{"compound": "Fe2TeSeS2", "space_group": "Pm, #6", "system": "at p = 12 GPa", "method": "HSE06", "remark": "doubtful", "calculated Eg (direct) [eV]": 0.703}
{"compound": "BaSr3Pd", "space_group": "I4mm, #107", "method": "HSE06", "bulk modulus [GPa]": 14}
{"compound": "IrCuAl2", "space_group": "Cmme, #67", "system": "at p = 1.5 GPa", "method": "HSE12s+SOC", "calculated band gap [eV]": 0.00}
{"compound": "YCuS2", "space_group": "C2/m, #12", "method": "PET-OMAD-S (machine-learned potential)", "bulk modulus [GPa]": 71}
{"compound": "WTa2Al8", "space_group": "C2/m", "method": "r2SCAN", "cell volume per atom [Å3/atom]": 15.5}
{"compound": "Hf2ZrCo", "space_group": "Cmc2_1, #36", "system": "-2.4% uniaxial strain parallel to [100]", "method": "r2SCAN", "cell volume per atom [Å3/atom]": 19.1}
{"compound": "Nb2Pt2S6TeSe", "space_group": "Cm, #8", "method": "PBEsol", "calculated band gap [eV]": 0.00}
{"compound": "HfV2Se6", "space_group": "C2/m, #12", "system": "with the lattice vectors of HfPt2Se6", "method": "PBEsol+DMFT", "max. long-lived d moment (PM state) [μ_B]": 1.189, "max. d-shell μ_inst [μ_B]": 2.050, "m*/m_band": 2.150}